r²SCAN on HSE06 geometries gives the (Li_i + Y_Hf) complex in m-HfO2 (charge +1, spin 1/2, about C1 symmetry, nucleus: O with 3 Hf at 2.04 to 2.18 Å, 2.65 Å from the atom with the most spin) (remark: a lower, rearranged state exists) a ¹⁷O C_Q of -1.96 MHz and a spin density integrated over the atom's Voronoi cell of 0.120 electrons.
DD-PBE0 on HSE06 geometries gives the (Y_Zr + Mg_Zr) complex in monoclinic ZrO2 in No. 14 (charge 0, spin 1/2, about C1 symmetry, nucleus: O with 1 O at 1.32 Å, 1 Zr at 2.28 Å and 1 Y at 2.40 Å, 1.32 Å from the atom with the most spin) (remark: the sign means little, as η is near 1) a ¹⁷O C_Q of -14.5 MHz.
hybrid DFT (HSE06) gives the (Ga_Al + Ga_Al) complex in alpha-Al2O3 in No. 167 (charge -1, spin 1/2, about C1 symmetry, nucleus: O with 2 Al at 1.79 to 1.86 Å and 2 Ga at 1.99 to 2.00 Å, 2.0 Å from the atom with the most spin) (remark: this charge is never the stable one; the sign means little, as η is near 1) a ¹⁷O C_Q of -1.94 MHz and an EFG asymmetry (V_xx − V_yy)/V_zz of 1.
r²SCAN on HSE06 geometries gives Rh_Hf in ZrHfO4 in No. 7 (polar orthorhombic phase, Hf and Zr in alternate (001) planes, charge -2, spin 1/2, about C1 symmetry, nucleus: O with 1 Hf at 2.03 Å and 2 Zr at 2.03 to 2.12 Å, 2.83 Å from the atom with the most spin) a ¹⁷O C_Q of 0.88 MHz and a spin density integrated over the atom's Voronoi cell of 0.015 electrons.